First-principles data

- AuAlS2 (space group #166), (10-10) surface, 10.2 Å film: hybrid DFT (HSE06) (remark: doubtful: the gap is so narrow that the bands may be crossed or inverted) theoretical E_gap 0.12 eV